First-principles data

* Pb1 Ti3, (0001)-oriented film, about 10 Å thick: LDA (remark: doubtful: the cells may be in different spin or electronic states, so their differences needn't come from the stated change) work function 4.5 eV